Calculated properties

At the DD-RSH-CAM level, the Br<sub>Sb</sub> defect in Al<sub>2</sub>SbAs (space group P-4m2) (chemically ordered alloy) (remark: spin-orbit coupling matters here, and is left out) shows a (+2/0) thermodynamic transition level above the valence band edge of 0.83 eV and a (+2/0) thermodynamic transition level below the conduction band edge of 0.59 eV.

According to r²SCAN, an extra Ir atom in amorphous ZrO2 (mean over cells' lowest sites) (remark: not checked against measurements; a learned potential made the glass) has a (+3/+1) thermodynamic transition level above the valence band edge of 2.02 eV and a (+1/-1) thermodynamic transition level above the valence band edge of 2.71 eV.

According to r²SCAN, Sc on Hf's site next to a vacancy of O in HfZrO4 (space group Pc) (on the O site with 2 Hf + 2 Zr neighbours at a mean 2.19 Å, net spin 1 μB at charge -2 and 0 μB at charge -3, in a metastable form at charge -3) (remark: the pair isn't bound at some charges; one charge would lose its carrier to a band; the host itself traps this carrier about as well; this method missed its lab check) has a (-2/-3) thermodynamic transition level above the valence band edge of 4.70 eV and a (-2/-3) thermodynamic transition level below the conduction band edge of -0.24 eV.

According to DD-RSH-CAM + a hydrogenic model with r2SCAN's band mass, the Hf<sub>Pb</sub> defect in rock-salt PbSe (space group Fm-3m) (remark: spin-orbit coupling matters here, and is left out; less sure for a partly filled d or f shell; this method missed its lab check) has a (+2/+1) thermodynamic transition level above the valence band edge of 0.54 eV, a (+2/+1) thermodynamic transition level below the conduction band edge of 0.00 eV, a (+1/0) thermodynamic transition level above the valence band edge of 0.54 eV and a (+1/0) thermodynamic transition level below the conduction band edge of 0.00 eV.

At the rev-vdW-DF2 level, Re-for-Sn substitution in a freestanding 1T-phase SnS<sub>2</sub> monolayer (remark: such values missed their lab check) shows a (0/-1) thermodynamic transition level above the valence band edge of 1.19 eV, a (0/-1) thermodynamic transition level below the conduction band edge of 0.29 eV, a defect level ε(0/-1) with respect to the vacuum level of -5.76 eV, a (-1/-2) thermodynamic transition level above the valence band edge of 1.92 eV, a (-1/-2) thermodynamic transition level below the conduction band edge of -0.44 eV and a defect level ε(-1/-2) with respect to the vacuum level of -5.02 eV.

At the HSE06 level, the P<sub>Al</sub> defect in GaAlSb<sub>2</sub> (space group P-4m2) (chemically ordered alloy) (remark: spin-orbit coupling matters here, and is left out) shows a (+2/+1) thermodynamic transition level above the valence band edge of 0.35 eV, a (+2/+1) thermodynamic transition level below the conduction band edge of 0.74 eV, a (+1/0) thermodynamic transition level above the valence band edge of 0.70 eV and a (+1/0) thermodynamic transition level below the conduction band edge of 0.39 eV.

At the r²SCAN level, the V<sub>O</sub>–Be<sub>Ga</sub> complex in monoclinic Ga<sub>2</sub>O<sub>3</sub> (6 O around the Ga site (mean 2.00 Å) and 3 Ga around the O site (mean 1.87 Å), M = 1 μ_B for charge 0, 0 μ_B for charge -1, charge 0 in its metastable form) (remark: one charge is never the lowest (negative U); this method missed its lab check) shows a (0/-1) thermodynamic transition level above the valence band edge of 1.51 eV and a (0/-1) thermodynamic transition level below the conduction band edge of 1.52 eV.

At the HSE06 level, the Sr<sub>Si</sub> defect in zircon (ZrSiO<sub>4</sub>) (remark: the host's gap may be too narrow) shows a (0/-2) thermodynamic transition level above the valence band edge of 2.52 eV and a (0/-2) thermodynamic transition level below the conduction band edge of 3.93 eV.

According to HSE06, a vanadium substitutional on Si in 4H-SiC (lowest-energy structure taken separately for each charge) (remark: its two charges lie on unlike sites or axes; not checked against measurements) has a (+1/0) thermodynamic transition level above the valence band edge of 1.07 eV, a rate of change with pressure of E<sub>T</sub> − E<sub>V</sub> for the (+1/0) level of 12 meV/GPa and a pressure coefficient of E<sub>C</sub> − ε(+1/0) of -9 meV/GPa.

At the DD-RSH-CAM level, Rh on Ga's site in zinc-blende GaP (space group F-43m) (remark: less sure for a partly filled d or f shell; a charge may not be stable) shows a (+2/+1) thermodynamic transition level above the valence band edge of 0.02 eV and a (+2/+1) thermodynamic transition level below the conduction band edge of 2.30 eV.

At the HSE06 level, the V<sub>N</sub>–S<sub>N</sub> complex in GaN (total magnetization (μB): 0 for q = +2, 1 for q = +1) (remark: the pair isn't bound at some charges) shows a (+2/+1) thermodynamic transition level above the valence band edge of 2.39 eV and a (+2/+1) thermodynamic transition level below the conduction band edge of 0.82 eV.

At the HSE06 on r2SCAN geometries level, a single interstitial Ni atom in a-GeO<sub>2</sub> (cell average, taking the minimum-energy configuration from each cell) (remark: not checked against measurements; a learned potential made the glass; charge or spin leaves the guest in some cells; this method may prefer other sites; inside a band) shows a (+3/+2) thermodynamic transition level above the valence band edge of -0.57 eV.

According to HSE06 + a hydrogenic model with r2SCAN's band mass, the Ag<sub>i</sub> defect in In<sub>4</sub>AsP<sub>3</sub> (space group P-43m) (chemically ordered alloy) (remark: a lower state may be missing; less sure for a partly filled d or f shell; this method missed its lab check) has a (+1/0) thermodynamic transition level above the valence band edge of 1.15 eV and a (+1/0) thermodynamic transition level below the conduction band edge of 0.00 eV.

According to r2SCAN with HSE06 band edges, Ni on Ga's site in GaAl3P4 (space group P-43m) (an ordered alloy) (remark: less sure for a partly filled d or f shell; a charge may not be stable; this method missed its lab check) has a (-1/-2) thermodynamic transition level above the valence band edge of 2.02 eV and a (-1/-2) thermodynamic transition level below the conduction band edge of 0.29 eV.

At the r2SCAN+rVV10 with HSE06 band edges level, Bi on S's site in Ge4Se3S (space group P-1) (an ordered alloy) (remark: spin-orbit coupling matters here, and is left out; a charge may not be stable; this method missed its lab check) shows a (+1/0) thermodynamic transition level above the valence band edge of 0.31 eV, a (+1/0) thermodynamic transition level below the conduction band edge of 1.15 eV, a (0/-1) thermodynamic transition level above the valence band edge of 0.31 eV and a (0/-1) thermodynamic transition level below the conduction band edge of 1.14 eV.

According to HSEsol, In on Hf's site next to a vacancy of O in monoclinic HfO2 (space group P21/c) (in its lowest form at each charge) (remark: not checked against measurements) has a (+1/-1) thermodynamic transition level above the valence band edge of 3.54 eV, a rate of change with pressure of E<sub>T</sub> − E<sub>V</sub> for the (+1/-1) level of 2 meV/GPa and a pressure coefficient of E<sub>C</sub> − ε(+1/-1) of 9 meV/GPa.

At the HISS level, Os on Ti's site in rutile TiO2 (space group P42/mnm) (net spin 1 μB at charge -1 and 0 μB at charge -2) (remark: the spin is unsure; depends on the cell's size; this method missed its lab check) shows a (-1/-2) thermodynamic transition level above the valence band edge of 3.87 eV and a (-1/-2) thermodynamic transition level below the conduction band edge of 0.29 eV.

At the HSE06 level, the Sr<sub>Ga</sub> defect in Ga<sub>7</sub>AlAs<sub>8</sub> (space group F-43m) (ordered alloy, 24g site, CN = 4 (As), mean bond 2.46 Å) (remark: spin-orbit coupling matters here, and is left out; may be too deep; not checked against measurements) shows a (0/-1) thermodynamic transition level above the valence band edge of 0.40 eV and a (0/-1) thermodynamic transition level below the conduction band edge of 1.08 eV.

According to PBEsol on r2SCAN geometries, a single interstitial Rh atom in a-Na<sub>2</sub>Si<sub>2</sub>O<sub>5</sub> (cell average, taking the minimum-energy configuration from each cell) (remark: not checked against measurements; a learned potential made the glass) has a (+1/-1) thermodynamic transition level above the valence band edge of 2.51 eV.

According to DD-r2SCAN, Al on Si's site next to a vacancy of O in alpha-quartz SiO2 (space group P3221) (net spin 0 μB at charge +1 and 1 μB at charge 0, in a metastable form at charge 0) (remark: one charge is never the lowest (negative U)) has a (+1/0) thermodynamic transition level above the valence band edge of 7.56 eV and a (+1/0) thermodynamic transition level below the conduction band edge of 3.02 eV.

At the HSE06 + a hydrogenic model with r2SCAN's band mass level, the Cu<sub>Pb</sub> defect in galena (PbS) (remark: spin-orbit coupling matters here, and is left out; less sure for a partly filled d or f shell; this method missed its lab check) shows a (0/-1) thermodynamic transition level above the valence band edge of 0.00 eV and a (0/-1) thermodynamic transition level below the conduction band edge of 0.80 eV.

At the DD-r2SCAN level, Mg on C's site in C (space group Fd-3m) (net spin 2 μB at charge 0 and 1 μB at charge -1) shows a (0/-1) thermodynamic transition level above the valence band edge of 2.24 eV and a (0/-1) thermodynamic transition level below the conduction band edge of 3.35 eV.

According to DD-RSH-CAM, the Au<sub>i</sub> defect in cubic BP (remark: a lower state may be missing; spin-orbit coupling matters here, and is left out; less sure for a partly filled d or f shell; a charge may not be stable; this method missed its lab check) has a (+1/0) thermodynamic transition level above the valence band edge of 1.42 eV and a (+1/0) thermodynamic transition level below the conduction band edge of 0.53 eV.

According to HSE06, the F<sub>i</sub>–Zn<sub>Si</sub> complex in Si (total magnetization (μB): 2 for q = +1, 1 for q = 0) (remark: the spin is unsure) has a (+1/0) thermodynamic transition level above the valence band edge of 0.05 eV and a (+1/0) thermodynamic transition level below the conduction band edge of 1.09 eV.

At the PBEsol on r2SCAN geometries level, a single interstitial Rh atom in a-Si<sub>2</sub>N<sub>2</sub>O (cell average, taking the minimum-energy configuration from each cell) (remark: not checked against measurements; a learned potential made the glass; the guest binds to a flaw of the glass in some cells) shows a (0/-1) thermodynamic transition level above the valence band edge of 1.33 eV.

According to r²SCAN, a single interstitial Co atom in a-MgAl<sub>2</sub>O<sub>4</sub> (cell average, taking the minimum-energy configuration from each cell) (remark: not checked against measurements; a learned potential made the glass) has a (+2/+1) thermodynamic transition level above the valence band edge of 2.04 eV, a (+1/0) thermodynamic transition level above the valence band edge of 3.47 eV and a (0/-1) thermodynamic transition level above the valence band edge of 3.62 eV.

At the DD-PBE0 on r2SCAN geometries level, a single interstitial Co atom in a-La<sub>2</sub>Hf<sub>2</sub>O<sub>7</sub> (cell average, taking the minimum-energy configuration from each cell) (remark: not checked against measurements; a learned potential made the glass) shows a (+3/+2) thermodynamic transition level above the valence band edge of 1.75 eV, a (+2/+1) thermodynamic transition level above the valence band edge of 3.82 eV and a (+1/0) thermodynamic transition level above the valence band edge of 4.41 eV.

According to HSE06, Te on O's site in alpha-Al2O3 (space group R-3c) (net spin 1 μB at charge +1 and 0 μB at charge 0) has a (+1/0) thermodynamic transition level above the valence band edge of 3.69 eV and a (+1/0) thermodynamic transition level below the conduction band edge of 4.43 eV.

At the HSE06 level, Tc on Ti's site in tetragonal SrTiO3 (space group I4/mcm) (net spin 2 μB at charge +1 and 3 μB at charge 0) (remark: depends on the cell's size; may include a distortion of the host itself) shows a (+1/0) thermodynamic transition level above the valence band edge of 1.64 eV and a (+1/0) thermodynamic transition level below the conduction band edge of 1.72 eV.

At the HSEsol level, the Y<sub>Ge</sub>–Al<sub>Ge</sub> complex in α-quartz GeO<sub>2</sub> (lowest-energy structure taken separately for each charge) (remark: not checked against measurements) shows a (0/-1) thermodynamic transition level above the valence band edge of 3.08 eV, a rate of change with pressure of E<sub>T</sub> − E<sub>V</sub> for the (0/-1) level of 51 meV/GPa and a pressure coefficient of E<sub>C</sub> − ε(0/-1) of -6 meV/GPa.

At the r2SCAN with HSE06 band edges level, Cr on B's site in Al7BN8 (space group Cm) (an ordered alloy) (remark: less sure for a partly filled d or f shell; the carriers may be the host's own; a charge may not be stable; the host's gap may be too narrow; this method missed its lab check) shows a (-1/-2) thermodynamic transition level above the valence band edge of 4.71 eV and a (-1/-2) thermodynamic transition level below the conduction band edge of 0.38 eV.

According to HSE06, the Li<sub>i</sub>–Ga<sub>As</sub> complex in GaAs (lowest-energy structure taken separately for each charge) (remark: the spin is unsure) has a (+1/0) thermodynamic transition level above the valence band edge of 0.18 eV, a rate of change with pressure of E<sub>T</sub> − E<sub>V</sub> for the (+1/0) level of -28 meV/GPa and a pressure coefficient of E<sub>C</sub> − ε(+1/0) of 145 meV/GPa.